Simulation summary

| Crystal | Space group | Case | Functional | Remark | Result | experiment |
|---|---|---|---|---|---|---|
| monoclinic Bi₃LaO₆ | Cm, No. 8 | - | r²SCAN+rVV10 | - | E_form -1.96 eV atom⁻¹ | - |
| CaF2 | P42/mnm | - | r²SCAN+U | - | E_form -4.18 eV atom⁻¹ | CaF2 (Fm-3m): formation enthalpy = -291.5 kcal/mol, or -4.214 eV/atom (298 K) |
| cubic PbHg₄Li₅Sb₃ | P4̄3m, No. 215 | - | r²SCAN+rVV10 | - | crystallographic density Dx 7.65 g/cm^3; energy above the convex hull of competing phases 98 meV per atom; cohesive energy per atom 2.01 eV atom⁻¹; total DOS at the Fermi energy 0.08 per eV per atom | - |
| trigonal MgB₁₂H₉ (011̄1) surface | P3̄m1, No. 164 | - | r2SCAN | - | surface energy 0.71 J m⁻² | - |
| β-MoB | Cmcm, No. 63 | - | r2SCAN | - | shear modulus 207 GPa; modulus of elasticity in tension 512 GPa | MoB (α, I41/amd): Young's modulus = 345 GPa (298 K) |
| rhombohedral PtPd₂Ni₂ | R3̄m, No. 166 | double counting: fixed, bands: pbesol, kelvin: 600 | PBEsol+DMFT at 600 K with a fixed double counting | - | magnetic-ion contribution to the states at the poorer edge of the DMFT gap (0 if there is no gap or a wide band sets it) 0.00 % | - |
| rhombohedral Os₅Ta₃ZrSc (0001) surface | R3m, No. 160 | - | r2SCAN | - | surface energy 2.41 J m⁻² | - |
| cubic Ni₁₆Co₅Zr₃ | P4̄3m, No. 215 | - | r2SCAN | - | net magnetic moment μ 0.63 μ_B/atom | - |
| monoclinic Ba₂AsO₄F | C2/m, No. 12 | - | r2SCAN | - | theoretical direct band gap 5.03 eV | - |
| TiMo2Be9 | R-3m | - | derived from VASP (r²SCAN) and from the RPA on formation and cohesion (on r²SCAN's orbitals) | - | absolute deviation of the functional's formation energy E_f from the RPA value 0.02 eV atom⁻¹ | - |
| monoclinic TiPd₃O₅ | P2/m, No. 10 | - | HSE06 | - | theoretical direct band gap 1.02 eV; theoretical SOC-corrected band gap 1.01 eV; crystallographic density Dx 7.09 g/cm^3; energy above the convex hull of competing phases 45 meV per atom | - |
| BeB10C4 | C2 | (11-1) surface | r2SCAN | may be polar | surface energy 2.65 J m⁻² | - |
| hexagonal InCo | P6/mmm, No. 191 | - | r2SCAN | - | bulk modulus K 101 GPa | - |
| CsRa4B3N6 | Im-3m | - | HSE06 | - | theoretical direct band gap 3.21 eV | - |
| monoclinic Zn₃CrP₄ | P2₁/c, No. 14 | - | r²SCAN+rVV10 | - | E_form -0.21 eV atom⁻¹ | - |
| tetragonal PdMg | P4/mmm, No. 123 | - | r2SCAN | - | net magnetic moment μ 0.00 μ_B/atom | - |
| tetragonal HgAg₅Ti | P4mm, No. 99 | - | r2SCAN | - | theoretical Eg 0.00 eV | - |
| Ti15CrAl16 | P4/mmm | - | r2SCAN | - | energy advantage of parallel spin alignment over the best alternative arrangement 86 meV per magnetic atom | - |
| monoclinic V₂Ba₃O₇ | P2₁/m, No. 11 | - | r2SCAN | - | bulk modulus K 90 GPa | - |
| triclinic InCoTeO₅ | P1̄, No. 2 | - | r²SCAN+U+rVV10 | - | crystallographic density Dx 6.55 g/cm^3; energy above the convex hull of competing phases 100 meV per atom | - |
| monoclinic ZrAlLaO₅ | C2, No. 5 | - | r2SCAN | - | average volume per atom 11.4 Å³ per atom | - |
| Cr2Ge | P-3m1 | - | r2SCAN | - | bulk modulus K 93 GPa | - |
| triclinic Ti₅Zr₃Fe₃Li₄Na₉O₂₇ | P1, No. 1 | - | HSE06 | - | theoretical Eg 3.72 eV | - |
| Ba3Mo2As4 | Pm | - | r2SCAN | - | crystallographic density Dx 5.64 g/cm^3; energy above the convex hull of competing phases 56 meV per atom; cohesive energy per atom 4.13 eV atom⁻¹; total DOS at the Fermi energy 0.36 per eV per atom | - |